Calculated properties

## amorphous InGaZnO4 of low density (4.75 g/cm³), O atom (bonded to 2 In and 1 Zn at 2.00 to 2.09 Å), defect-free, quenched sample 6
r²SCAN results
remark: such values missed their lab check; a learned potential made the glass
quadrupole coupling C_Q of ¹⁷O: 4.77 MHz
field-gradient asymmetry η: 0.14